DFT results

half-Heusler LuNiSb [F-43m] was studied in r2SCAN meta-GGA, where its shear modulus equals 68.7 GPa, its Young's modulus of elasticity equals 169 GPa, its lateral contraction ratio ν equals 0.23, its mass per unit volume equals 9.79 g/cm3, its bulk modulus (K) equals 106 GPa and its universal elastic anisotropy index equals 0.08.
Within r2SCAN meta-GGA, MnGa2S4 [I-42m] is found to have a shear modulus of 24.4 GPa, a Young's modulus of elasticity of 62.5 GPa, a lateral contraction ratio ν of 0.28, a mass per unit volume of 3.54 g/cm3, a bulk modulus (K) of 46.4 GPa and a universal elastic anisotropy index of 1.6. As measured, MnGa2S4 (α, C2/c) has a density of 3.6 g/cm³ (X-ray density).
Pt3Ge2 [Pnma, no. 62] was studied in r2SCAN meta-GGA, where its shear modulus equals 56.1 GPa, its Young's modulus of elasticity equals 153 GPa, its lateral contraction ratio ν equals 0.36, its mass per unit volume equals 15.1 g/cm3, its bulk modulus (K) equals 181 GPa and its universal elastic anisotropy index equals 0.27.
Within r2SCAN meta-GGA, ErZnSn2 [P4/nmm, no. 129] is found to have a shear modulus of 34.3 GPa, a Young's modulus of elasticity of 88.3 GPa, a lateral contraction ratio ν of 0.29, a mass per unit volume of 8.60 g/cm3, a bulk modulus (K) of 68.7 GPa and a universal elastic anisotropy index of 0.34.
CsB9H14 [P-1, no. 2] was studied in r2SCAN meta-GGA, where its shear modulus equals 3.6 GPa, its Young's modulus of elasticity equals 9.4 GPa, its lateral contraction ratio ν equals 0.32, its mass per unit volume equals 1.68 g/cm3, its bulk modulus (K) equals 8.0 GPa and its universal elastic anisotropy index equals 4.7.
OsOF3 [P212121] was studied in r2SCAN meta-GGA, where its shear modulus equals 39.9 GPa, its Young's modulus of elasticity equals 93.4 GPa, its lateral contraction ratio ν equals 0.17, its mass per unit volume equals 7.20 g/cm3, its bulk modulus (K) equals 43.8 GPa and its universal elastic anisotropy index equals 0.61.
CH10AlFN2O6P2 [Cmcm] was studied in r2SCAN+rVV10, where its shear modulus equals 12.9 GPa, its Young's modulus of elasticity equals 34.7 GPa, its lateral contraction ratio ν equals 0.35, its mass per unit volume equals 1.97 g/cm3, its bulk modulus (K) equals 27.9 GPa and its universal elastic anisotropy index equals 5.6.
Within r2SCAN meta-GGA, Y4BiN3 [P63/mmc, no. 194] is found to have a shear modulus of 69.9 GPa, a Young's modulus of elasticity of 176 GPa, a lateral contraction ratio ν of 0.26, a mass per unit volume of 7.06 g/cm3, a bulk modulus (K) of 124 GPa and a universal elastic anisotropy index of 0.01.
Within r2SCAN meta-GGA, La2H4Se [R-3m, no. 166] is found to have a shear modulus of 45.4 GPa, a Young's modulus of elasticity of 112 GPa, a lateral contraction ratio ν of 0.24, a mass per unit volume of 5.55 g/cm3, a bulk modulus (K) of 71.3 GPa and a universal elastic anisotropy index of 0.37.
MgRhIrIn [F-43m, no. 216] was studied in r2SCAN meta-GGA, where its shear modulus equals 85.4 GPa, its Young's modulus of elasticity equals 219 GPa, its lateral contraction ratio ν equals 0.28, its mass per unit volume equals 11.5 g/cm3, its bulk modulus (K) equals 170 GPa and its universal elastic anisotropy index equals 0.36.
CaMnZnP [P4/nmm, no. 129] was studied in r2SCAN meta-GGA, where its shear modulus equals 23.0 GPa, its Young's modulus of elasticity equals 59.8 GPa, its lateral contraction ratio ν equals 0.30, its mass per unit volume equals 3.96 g/cm3, its bulk modulus (K) equals 49.4 GPa and its universal elastic anisotropy index equals 0.92.
Sc6P2S3 [C2/m] was studied in r2SCAN meta-GGA, where its shear modulus equals 58.9 GPa, its Young's modulus of elasticity equals 145 GPa, its lateral contraction ratio ν equals 0.23, its mass per unit volume equals 3.36 g/cm3, its bulk modulus (K) equals 90.7 GPa and its universal elastic anisotropy index equals 0.47.